DFT results

Crystal	System	Method	Remark	Result
pristine α-Al<sub>2</sub>O<sub>3</sub>(0001)	surface O atom (bonded to 3 Al, and to Si of the adsorbate; level with the adsorbate-free surface's top heavy atom) beside reacted trisilylamine (split into H8NSi3 (on Al and O) and H (on Al)), surface coverage 0.73 nm⁻²	PBEsol ΔSCF on r²SCAN+rVV10 geometries	its lab check passed, but had no case like this; other products may be lower	O 1s binding energy (referenced to the vacuum level of the adsorbate-free surface, calibrated to one measured line) 535.77 eV; oxygen 1s core-electron binding energy shift (ΔCEBE) from the same level in the substrate 0.31 eV
a-InGaZnO<sub>4</sub> functionalized with OH at 6.9 groups/nm²	surface O atom (bonded to H, Ga and Zn, and to Mo of the adsorbate; 0.3 Å below the adsorbate-free surface's top heavy atom) beside intact adsorbed MoO2Cl2, surface coverage 0.86 nm⁻²	PBEsol ΔSCF on r²SCAN+rVV10 geometries	its lab check passed, but had no case like this; one small patch, and a learned potential made the glass; the surface is metastable, as it has a lower form; partly dissociated, with a bond stretched by over 18%; at best metastable, as a reacted form is lower; a bond of the surface opens	O 1s binding energy (referenced to the vacuum level of the adsorbate-free surface, calibrated to one measured line) 536.81 eV; oxygen 1s core-electron binding energy shift (ΔCEBE) from the same level in the substrate 2.16 eV
a-HfO<sub>2</sub> functionalized with OH at 6.7 groups/nm²	O atom (bonded to H and C, and to Hf of the surface) of intact adsorbed CF3COOH, surface coverage 0.84 nm⁻²	PBEsol ΔSCF on r²SCAN+rVV10 geometries	its lab check passed, but had no case like this; one small patch, and a learned potential made the glass; at best metastable, as a reacted form is lower; a bond of the surface opens	O 1s binding energy (referenced to the vacuum level of the adsorbate-free surface, calibrated to one measured line) 537.58 eV; oxygen 1s core-electron binding energy shift (ΔCEBE) from the same level in the substrate 3.07 eV
bare (0001)-oriented slab of hexagonal La<sub>2</sub>O<sub>3</sub>	O atom (in C2H3O2; bonded to C, and to 2 La of the surface; one of 2 alike) of reacted acetic acid (split into C2H3O2 (on La) and H (on O)), surface coverage 0.83 nm⁻²	HSE06 ΔSCF on r²SCAN+rVV10 geometries	its lab check passed, but had no case like this; other products may be lower; a little less sure, as it converged slowly	O 1s binding energy (referenced to the vacuum level of the adsorbate-free surface, calibrated to one measured line) 536.31 eV
Ir(111) (clean surface)	O atom (in C4O4W; bonded to C; O-C 1.18 Å) of reacted W(CO)6 (split into C4O4W (on Ir) and 2 × CO (on Ir)), surface coverage 0.98 nm⁻²	r²SCAN ΔSCF on r²SCAN+rVV10 geometries	its lab check passed, but had no case like this; other products may be lower	E<sub>B</sub>(O 1s) (E<sub>F</sub> = 0, calibrated to one experimental line) 530.74 eV
a-SiO<sub>2</sub> functionalized with OH at 4.1 groups/nm²	surface O atom (bonded to Si, and to Si of the adsorbate; 0.4 Å below the adsorbate-free surface's top heavy atom) beside the adsorbed product of the step O-H* + SiMe3Cl → O-SiMe3* + HCl, surface coverage 0.69 nm⁻²	PBEsol ΔSCF on r²SCAN+rVV10 geometries	its lab check passed, but had no case like this; one small patch, and a learned potential made the glass; the surface is metastable, as it has a lower form; the product may have lower forms	O 1s binding energy (referenced to the vacuum level of the adsorbate-free surface, calibrated to one measured line) 537.58 eV; oxygen 1s core-electron binding energy shift (ΔCEBE) from the same level in the substrate -0.58 eV
H-terminated Si(111) (one H per top-layer Si atom)	O atom (in Cl2HMoO2; bonded to Mo) of reacted MoO2Cl2 (split into Cl2MoO (on H and Si) and O (on Si)), surface coverage 0.87 nm⁻²	HSE06 ΔSCF on r²SCAN+rVV10 geometries	its lab check passed, but had no case like this; other products may be lower; less sure, as electrons probably drifted into a level that the hole pulls down	O 1s binding energy (referenced to the vacuum level of the adsorbate-free surface, calibrated to one measured line) 535.58 eV
bare monoclinic ZrO2(-111)	surface O atom (bonded to 2 Zr, and to Hf of the adsorbate; 0.1 Å above the adsorbate-free surface's top heavy atom) beside intact adsorbed HfCl4, coverage 0.75 per nm²	PBEsol ΔSCF on r²SCAN+rVV10 geometries	its lab check passed, but had no case like this; partly dissociated, with a bond stretched by over 18%	O 1s binding energy (referenced to the vacuum level of the adsorbate-free surface, calibrated to one measured line) 535.47 eV; oxygen 1s core-electron binding energy shift (ΔCEBE) from the same level in the substrate 0.13 eV